MACE-MPA-0 (machine-learned potential) run on cubic Ag1 Cu2 Ge1 (#216), pressure: 6 GPa finished: volume = 14 A^3/atom
PBE run on rhombohedral Ga1 O6 Sc3 (#146) finished: calculated energy band gap = 4.2 eV
PET-MAD-S 1.6+D3(BJ) (machine-learned potential) run on hexagonal Mo1 O4 W1 (#187), ε_[1-100] = +0.5%, uniaxial finished: lowest optical-branch frequency at the BZ center (negative for an imaginary mode) = 24.08 cm^-1
PET-OMat-S (machine-learned potential) run on D1a MoNi4, +1% equibiaxial strain in (001) finished: elastic strain energy = 1.682 meV atom⁻¹, avg. in-plane stress (+ = tension) = 2.278 GPa
r2SCAN run on rhombohedral Ag1 Li1 O6 Ta2 (#155), (0001)-plane biaxial strain: +3%, cell clamped out of plane finished: calculated energy band gap = 2.3 eV
r2SCAN run on Zr2CS MAX phase (#194), +1.2% equibiaxial strain in (11-20) finished: perpendicular strain ε_⊥ along the (11-20) normal = -0.715 %
r2SCAN run on rhombohedral Bi2 Ge1 Sn1 Te5 (#160) (remark: doubtful) finished: m_e* = 0.20 m_0
PBE run on trigonal Ga5 In3 N8 (#156) finished: hole effective mass m_h* harmonically averaged over directions = 0.260 m_0, G_Hill = 75.97 GPa, E_Hill = 194.3 GPa, elastic tensor component C11 = 250.0 GPa, elastic tensor component C12 = 96.09 GPa
PBE+D3(BJ) run on hexagonal Mo1 Se1 Te1 (#187), (0001)-plane biaxial strain: -2.25%, cell clamped out of plane finished: avg. in-plane stress (+ = tension) = -4.903 GPa
MACE-MPA-0 (machine-learned potential) run on NaAgTa2O6 (R3) finished: lowest optical-branch frequency at the BZ center (negative for an imaginary mode) = 42.02 cm^-1
BKS (force field) run on α-quartz SiO2 (#152), +1% equibiaxial strain in (0001) finished: elastic strain energy = 0.729 meV atom⁻¹, avg. in-plane stress (+ = tension) = 0.908 GPa
PBEsol run on tetragonal Sc1 V1 Zn2 (#123), ↑↓↑↓ spin stacking of (110) planes finished: density ρ = 6.015 g/cc, mean nearest-neighbour distance = 2.692 Å
PBEsol run on monoclinic Hf3 N7 Zr4 (#12), +3% equibiaxial strain in (001) finished: density of states within about 0.4 eV of the Fermi energy = 0.305 states/eV per atom, elastic strain energy = 31.12 meV atom⁻¹, avg. in-plane stress (+ = tension) = 14.01 GPa
MACE-MPA-0 (machine-learned potential) run on hexagonal Fe3 La1 Sn2 (#191), +1.6% equibiaxial strain in (0001) finished: elastic strain energy = 5.615 meV atom⁻¹, avg. in-plane stress (+ = tension) = 2.793 GPa
PBEsol run on SrBiO2I (Cmcm), -1% uniaxial strain along [100] finished: lowest optical-branch frequency at the BZ center (negative for an imaginary mode) = 57.52 cm^-1
EAM (force field) run on cubic Al3 Co1 (#221) finished: volume = 15 A^3/atom
GFN1-xTB (tight binding) run on rhombohedral Co1 Ni1 Si4 (#166), ε_[11-20] = -0.75%, uniaxial finished: volume = 14 A^3/atom
SevenNet-0 (machine-learned potential) run on Mg2CdCaSe4 (Cm) finished: volume = 30 A^3/atom
MACE-MPA-0 (machine-learned potential) run on orthorhombic Mn1 O4 Se1 (#63) (remark: not the ground state) finished: G_Hill = 28.19 GPa, E_Hill = 72.90 GPa, VRH Poisson's ratio = 0.293, longitudinal wave velocity of the polycrystalline aggregate = 4.997 km/s, polycrystalline shear wave velocity = 2.704 km/s, Debye temperature from elastic constants = 371.0 K
r2SCAN run on trigonal As1 Ga2 P1 (#156), [11-20], [1-100] shear strain component = +4.5% finished: hole effective mass m_h* harmonically averaged over directions = 0.203 m_0, elastic strain energy = 7.261 meV atom⁻¹, shear stress component = 2.390 GPa
LDA run on monoclinic Ge4 Se1 Te3 (#12) finished: volume = 25 A^3/atom
SevenNet-0+D3(BJ) (machine-learned potential) run on rhombohedral Sb1 Sc1 Se2 Te1 (#160) (remark: doubtful: it relaxed to a cell whose proportions differ from the given one's by over 8%) finished: G_Hill = 10.63 GPa, E_Hill = 29.33 GPa, elastic tensor component C11 = 56.10 GPa, elastic tensor component C12 = 26.06 GPa, elastic tensor component C13 = 35.80 GPa, elastic tensor component C33 = 63.63 GPa
PBEsol run on tetragonal Fe2 Ni1 Pt1 (#99) finished: heat of formation = -0.1 eV/atom
LDA run on orthorhombic Ca1 Co5 Hf1 Ni5 (#35), ε_[010] = -3.6%, uniaxial finished: maximum first-shell bond length around hafnium = 3.031 Å, average Poisson strain = 1.205 %